Q: What does RPBE give for a free-standing 2D crystal of FePTe<sub>3</sub>?
A: The conduction band minimum below the vacuum level is 4.53 eV.

Q: What does HSE06@PBE give for a (110)-cut slab of barium chloride (thickness ≈ 10 Å)?
A: The conduction band minimum below the vacuum level is 1.20 eV.

Task: estimate the PBE result for the (11-20) face of InAlAsSb (space group R3m, no. 160) (film 8.7 angstroms in thickness).
Answer: conduction band minimum below the vacuum level 3.98 eV

Task: estimate the PBE0@PBE result for the (11-20) face of ordered Cd<sub>0.5</sub>Hg<sub>0.5</sub>S (space group R3m, no. 160) (film 4.2 angstroms in thickness).
Answer: ionization potential (IP) 6.79 eV

Task: estimate the PBE+D3(BJ) result for TlGaTeS (space group R3m, no. 160).
Answer: total density of states (TDOS) at E<sub>F</sub> 0.233 states/eV per atom

Task: estimate the MACE-MPA-0+D3(BJ) (machine-learned potential) result for the (100) face of hafnium germanate (space group Cmmm, no. 65) (film 16.5 angstroms in thickness).
Answer: E<sub>surf</sub> 1.06 J/m^2

Task: estimate the MACE-MPA-0 (machine-learned potential) result for Ga<sub>2</sub>Al<sub>2</sub>SnO<sub>8</sub> (space group C2/m, no. 12).
Answer: VRH shear modulus G 75.03 GPa, E<sub>Hill</sub> 191.9 GPa and Poisson's ratio (Voigt–Reuss–Hill average) 0.279

Q: What does PBE give for the neutral V<sub>La</sub> defect in LaRh<sub>3</sub>B<sub>2</sub> (space group P6/mmm, no. 191) (supercell of 36 atoms)?
A: The DOS near E<sub>F</sub> (about ±0.4 eV) is 0.414 states/eV per atom.

Q: What does MS2 give for the Pb<sub>Ti</sub> defect in TiTaMo<sub>6</sub> (space group P4/mmm, no. 123) (on 1 of 4 sublattice sites) (remark: doubtful: it includes the strain energy of another functional's geometry)?
A: The substitution energy E<sub>sub</sub> is 2.94 eV.

Task: estimate the r2SCAN result for the P<sub>Si</sub> defect (site 1 of 7) in ordered Ge<sub>0.125</sub>Si<sub>0.875</sub> (space group Pm, no. 6) (on 1 of 28 sublattice sites).
Answer: a 6.341 Å, b-axis length 3.839 Å, unit cell dimension c 6.686 Å, mean dopant-site bond length (CN = 4) 2.362 Å and volume change per atom -0.430 %

Task: estimate the r2SCAN result for Sn<sub>6</sub>Ge<sub>3</sub>Si<sub>5</sub> (space group P1, no. 1).
Answer: DOS near E<sub>F</sub> (about ±0.4 eV) 0.072 states/eV per atom

Task: estimate the optB88-vdW result for Zr<sub>3</sub>Cu<sub>2</sub>Au<sub>2</sub>Pb<sub>2</sub> (space group Amm2, no. 38).
Answer: ΔH<sub>f</sub> -0.13 eV per atom